Simulation summary

Ir3Rh [I4/mmm], (100) face, 5.7 Å thick
functional: DFT-PBEsol
specific surface energy: 3.2 J/m2

ScPtCu [I4mm], (100) surface, 6.7 Å film
functional: hybrid DFT (HSE06)
remark: doubtful: it includes the strain energy of another functional's geometry
specific surface energy: 1.7 J/m2

K2HgTe2 [C2/m], (001) face, 8.4 Å thick
functional: DFT (r2SCAN)
specific surface energy: 0.1 J/m2

Ba3IrC3N3 [P63/m], (0001) surface, 11.4 Å film
functional: DFT (r2SCAN)
specific surface energy: 0.6 J/m2